First-principles data

compound & symmetry & lab value & theory & remark & formation energy from the elements [eV atom⁻¹] \\
\hline
TiCoPtAl & P4mm & - & SCAN & - & -0.8 \\
BGaAl$_2$Sb$_4$ & Cm & - & PBE & - & 0.1 \\
ordered In$_{0.25}$Ga$_{0.75}$Te & P3m1 & - & LDA & - & -0.3 \\
Bi$_2$O$_3$ & P-3m1 & Bi2O3 (P21/c): formation enthalpy -138 kcal/mol, or -1.2 eV/atom (298 K) & r²SCAN & - & -1.2 \\
ZnTe & R3m & ZnTe (zincblende (B3), F-43m): formation enthalpy -120 kJ/mol, or -0.624 eV/atom (298 K) & SevenNet-l3i5 (machine-learned potential) & - & -0.5 \\
ordered MoS$_{1.5}$Se$_{0.5}$ & Pm & - & PBE+D3(BJ) & - & -0.9 \\
MnCoN & Pnma & - & LDA & doubtful: it includes the strain energy of another functional's geometry & -0.2 \\
ordered Ge$_{0.5}$Si$_{0.5}$C & R3m & - & PBEsol & - & 0.1 \\